formula; case; method; remark; Fermi contact term for ⁶⁹Ga [MHz]; dipolar hyperfine coupling T(⁶⁹Ga) (A∥ = A_iso + 2T) [MHz]
wurtzite gallium mononitride; Ca_Ga–Sn_Ga pair, charge +1, spin 1/2, about C1 symmetry, nucleus: Ga with 4 N at 1.92 to 1.99 Å, 1.99 Å from the atom with the most spin; r2SCAN on HSE06 geometries; "the isotropic part lacks core polarization; in a test radical the isotropic part was over 25% off the all-electron value"; -80.9; -2.27